Simulation summary

(010)-oriented NiFe4Mn surface (Amm2), 7.1 Å slab | DFT (r2SCAN) (remark: doubtful) | surface energy σ 2.29 J m⁻²
MgTiN2 (R-3m), (11-20) surface, 7.5 Å film | hybrid DFT (HSE06) | surface energy σ 2.73 J m⁻²
(11-20)-oriented ordered Zr0.5Ti0.5As surface (R3m), 5.5 Å slab | PET-OMat-S (machine-learned potential) | surface energy σ 1.26 J m⁻²
(11-20)-oriented CuMgP surface (P63mc), 9.9 Å slab | DFT (r2SCAN) (remark: doubtful: the cells may differ in a second way, such as a distortion that only some of them made, so their differences needn't come from the stated change) | surface energy σ 0.83 J m⁻²
(11-20)-oriented GaZn2Rh surface (P63/mmc), 10.4 Å slab | hybrid DFT (HSE06) (remark: doubtful: it includes the strain energy of another functional's geometry) | surface energy σ 1.21 J m⁻²
(100)-oriented SnCuAg2Se4 surface (I-42m), 14.2 Å slab | DFT (LDA) (remark: doubtful: it includes the strain energy of another functional's geometry) | surface energy σ 0.67 J m⁻²
Zr2TiRuN4 (P21/m), (100) surface, 10.2 Å film | DFT (r2SCAN) | surface energy σ 2.29 J m⁻²
(110)-oriented CsCl-type thorium monoselenide surface, 5.1 Å slab | DFT (r2SCAN) | surface energy σ 0.97 J m⁻²
SrZnOTe (Cmc21), (100) surface, 10.6 Å film | MACE-MPA-0+D3(BJ) (machine-learned potential) | surface energy σ 0.70 J m⁻²
(100)-oriented SnNi2Y2 surface (P4/mbm), 7.3 Å slab | SevenNet-l3i5 (machine-learned potential) | surface energy σ 1.04 J m⁻²
NdCuSi (P63/mmc), (11-20) surface, 4.1 Å film | PBEsol+SOC | surface energy σ 1.43 J m⁻²
(11-20)-oriented ordered Ga0.2Al0.8P0.4As0.6 surface (R3m), 5.9 Å slab | DFT (r2SCAN) | surface energy σ 0.94 J m⁻²